First-principles data

Q: What does r2SCAN give for Mg2InGe [P21/m]?
A: The real permittivity ε′ at 633 nm is 2.5 and the imaginary part of the relative permittivity at 633 nm is 38.